DFT-r2SCAN gives the recoil ejection of TiO2 from the surface of initially bare TiN(100) slab with O in place of N at 5.6 per nm² (kick along the outward normal to the group TiO2 as a whole with ligands that it shared with its neighbours, which has 3 Ti-N and 8 O-Ti bonds to the surface and whose Ti lies 0.27 Å below the highest atom, 0.71 nm² cell at 0 K) an average Bader charge on the bonded Ti neighbours prior to recoil of 1.70 e.